First-principles data

At the HSE level, electrons in TmSb [Fm-3m] shows a S at carrier concentration 1e+18 cm⁻³ and T = 900 K of -13 uV/K, a S at carrier concentration 1e+19 cm⁻³ and T = 900 K of -13 uV/K, a S at carrier concentration 1e+20 cm⁻³ and T = 900 K of -15 uV/K and a S at carrier concentration 1e+21 cm⁻³ and T = 900 K of -24 uV/K.
At the r²SCAN level, WPtSrO6 [P312] (absolute temperature 600 K) shows an a-axis κph within one 100 nm crystallite of 2.4 W/(m K), a κL along b in a single 100 nm grain of 2.4 W/(m K) and a κL along c in a single 100 nm grain of 1.3 W/(m K).
At the HSE level, MoTaO4 [Cmmm] shows a high-frequency dielectric constant of 5.76, a refractive index n of 2.40, a n_max − n_min of 0.368, a normal-incidence reflectivity from ε∞ of 0.170 and an electronic contribution to the polarizability of 10.5 Å³ per formula unit.
At the r2SCAN+rVV10 level, boron disulfide (BS2) [P2_1/c] shows a one-dimensional rms displacement of B atoms at 298 K of 0.134 angstrom and a one-dimensional rms displacement of S atoms at 298 K of 0.151 angstrom.
According to r2SCAN+U and HSE06, NiZnP4O12 [C2/c] has a strongest infrared line wavenumber of 997 cm^-1, an intensity of the strongest IR band of 2706 km/mol, a total intensity of the IR-active modes of 12757 km/mol and a highest LO frequency of the IR-active modes of 1372 cm^-1.
According to HSE06 + spin-orbit coupling, Ba5Sb4 [Cmce] has a relaxation-time-normalized electrical conductivity of the undoped crystal at 600 K of 0.014 ×10¹⁸ per Ω m s and a relaxation-time-normalized electrical conductivity of the undoped crystal at 900 K of 0.19 ×10¹⁸ per Ω m s.
According to r²SCAN, Hf3Pd4Bi2Sb2 [I-42m] has a 11 component of the elastic stiffness tensor in Voigt notation of 154 GPa, a 12 component of the elastic stiffness tensor in Voigt notation of 88.6 GPa, a 13 component of the elastic stiffness tensor in Voigt notation of 85.6 GPa, a 33 component of the elastic stiffness tensor in Voigt notation of 152 GPa, a 44 component of the elastic stiffness tensor in Voigt notation of 47.6 GPa and a 66 component of the elastic stiffness tensor in Voigt notation of 55.3 GPa.
According to r2SCAN+rVV10, Hf3Ba2S8 [C2/m] has a highest lattice vibrational frequency of 364 cm^-1, a first moment of the normalized phonon density of states of 186 cm^-1, a first-moment Debye temperature of 357 K, a largest frequency gap in the phonon band structure of 0 cm^-1, a vibrational energy at 0 K of 34.6 meV/atom and a specific heat at constant volume at 298 K of 0.280 J g⁻¹ K⁻¹.